With GGA-PBE, we obtain for boron at the silicon position in titanium orthosilicate (TiSiO$_4$) (space group Cmmm) (1 in 4) (remark: doubtful: it includes the strain energy of another functional's geometry) a substitution energy of 3.7 eV. Calculations on bromine at the selenium position (site 1 of 4) in In$_3$GaSe$_4$ (space group P3m1) (1 in 16) with PBE+D3(BJ) (remark: doubtful) yield a substitution energy of 0.3 eV. Calculations on gallium at the lead position in TiPb$_2$S$_6$ (space group P-3m1) (1 in 8) with PBE+D3(BJ) yield a substitution energy of -0.8 eV. Calculations on iodine at the sulfur position in Ge$_2$SSe (space group Pmn2$_1$) (1 in 8) with PET-MAD-S 1.6 (machine-learned potential) (remark: doubtful: it includes the strain energy of another functional's geometry) yield a substitution energy of 0.7 eV. With MACE-MPA-0+D3(BJ) (machine-learned potential), we obtain for lead at the lithium position in NaLiNb$_2$O$_6$ (space group R3) (1 in 4) a substitution energy of 2.1 eV. Calculations on tantalum at the hafnium position in HZO (HfZrO$_4$) (space group I-4m2) (1 in 5) with GGA-PBEsol (remark: doubtful) yield a substitution energy of 3.2 eV. Calculations on tungsten at the scandium position in B2 ScAl (space group Pm-3m) (1 in 16) with GGA-PBEsol yield a substitution energy of 2.1 eV. Calculations on chromium at the tin position in kesterite-type copper zinc tin sulfide (1 in 4) with WC (remark: doubtful: it includes the strain energy of another functional's geometry) yield a substitution energy of 0.0 eV. With PET-OMat-S (machine-learned potential), we obtain for chlorine at the sulfur position (next to 4 Zn) in MgZnSSe (space group P3m1) (1 in 12) a substitution energy of 0.3 eV. Calculations on platinum at the cobalt position in HfCo$_2$ (space group Fd-3m) (1 in 16) with PET-OMat-S (machine-learned potential) yield a substitution energy of -0.8 eV. With PET-OMat-S (machine-learned potential), we obtain for aluminum at the silicon position (site 1 of 2) in HfSiC$_2$ (space group P3m1) (1 in 18) a substitution energy of 0.5 eV. Calculations on Sb substituting for Ge (4-fold site) in GeSi2N4 (space group R3m) (1 in 4) with revPBE+D3(BJ) (remark: doubtful: it includes the strain energy of another functional's geometry) yield a substitution energy of 4.2 eV. With r2SCAN+rVV10, we obtain for antimony at the tellurium position (site 2 of 4) in TaW$_3$Se$_4$Te$_4$ (space group P3m1) (1 in 12) a substitution energy of 1.3 eV. With GGA-PBEsol, we obtain for W substituting for Nb in TaNb2N3 (space group P-6m2) (under +1.5% of biaxial strain in the (0001) plane, 1 in 8) a substitution energy of 1.7 eV. With GGA-PBEsol, we obtain for Zn substituting for Pd in sudburyite (PdSb) (space group P63/mmc) (1 in 16) a substitution energy of 0.8 eV. Calculations on arsenic at the germanium position (site 1 of 9) in Ge$_3$Si (space group P1) (1 in 27) with GGA-PBEsol yield a substitution energy of 0.6 eV. With GGA-PBE, we obtain for W substituting for Nb in Ta2NbN3 (space group P-62m) (1 in 6) (remark: doubtful: it includes the strain energy of another functional's geometry) a substitution energy of 2.4 eV. With MACE-MPA-0 (machine-learned potential), we obtain for aluminum at the tin position in cadmium tin arsenide (CdSnAs$_2$) (space group R-3m) (1 in 7) a substitution energy of -0.3 eV. With GGA-PBE, we obtain for As substituting for S in Cu2S (space group Cmcm) (1 in 8) a substitution energy of 1.0 eV. Calculations on sulfur at the tellurium position (site 2 of 3) in WMoSeTe$_3$ (space group P-3m1) (1 in 18) with SevenNet-l3i5 (machine-learned potential) (remark: doubtful: it includes the strain energy of another functional's geometry) yield a substitution energy of -0.8 eV. Calculations on gallium at the aluminum position (next to 9 Al and 2 Ru) in RuCuAl$_{12}$ (space group Amm2) (1 in 48) with GGA-PBE (remark: doubtful: it includes the strain energy of another functional's geometry) yield a substitution energy of 0.3 eV. With LDA, we obtain for phosphorus at the sulfur position (site 1 of 3) in Sn$_4$S$_3$Se$_5$ (space group Pm) (1 in 6) (remark: doubtful: it includes the strain energy of another functional's geometry) a substitution energy of 1.7 eV. Calculations on strontium at the barium position in Ba$_3$N (space group P6$_3$/mcm) (1 in 18) with AM05 (remark: doubtful: it includes the strain energy of another functional's geometry) yield a substitution energy of 0.0 eV. Calculations on tellurium at the antimony position (site 1 of 7) in Ga$_4$Al$_3$Sb$_7$ (space group Cm) (1 in 21) with r2SCAN+D3(BJ)-ATM (remark: doubtful: it includes the strain energy of another functional's geometry) yield a substitution energy of 0.4 eV. Calculations on Zn substituting for Ga (site 4 of 4) in Ga4Te3S (space group P1) (1 in 16) with LDA (remark: doubtful: it includes the strain energy of another functional's geometry) yield a substitution energy of 0.5 eV. Calculations on cadmium at the gold position (5-fold site) in ThAu$_2$Al$_2$ (space group Cmme) (1 in 12) with r2SCAN+D3(BJ) yield a substitution energy of 1.7 eV. Calculations on vanadium at the niobium position in NbSi$_3$C$_4$ (space group P3m1) (1 in 4) with PET-OMat-S (machine-learned potential) yield a substitution energy of -0.4 eV. With LDA, we obtain for Sb substituting for As (site 4 of 4) in In3GaAs4 (space group R3m) (1 in 16) (remark: doubtful: it includes the strain energy of another functional's geometry) a substitution energy of 0.5 eV. Calculations on antimony at the silicon position (4-fold site) in GeSi$_5$N$_8$ (space group R-3m) (1 in 20) with GGA-PBE (remark: doubtful) yield a substitution energy of 5.7 eV. With PET-OMat-S (machine-learned potential), we obtain for chromium at the manganese position in MnAl$_2$Te$_4$ (space group Fmm2) (1 in 4) a substitution energy of 0.7 eV. Calculations on tantalum at the titanium position in TiNiSi$_2$ (space group P4/mmm) (1 in 8) with GGA-PBE yield a substitution energy of 0.9 eV. With r2SCAN+rVV10, we obtain for Ta substituting for W in a sheet of Cu2WP2Cl2 (1 in 4) (remark: doubtful: it includes the strain energy of another functional's geometry) a substitution energy of -1.2 eV.